Formula, Functional, log₁₀ of contact resistivity ρc in Ω-cm²
"S in a void on the film side of the a-Ti₀.₅₀(Si,Ge)0.50/Si₀.₅Ge₀.₅ interface (sample 10, site 3, coordinated by 3 Ti, 1 Ge and 3 Si)", "a tunnelling model on r2SCAN (unrelaxed)", -9.23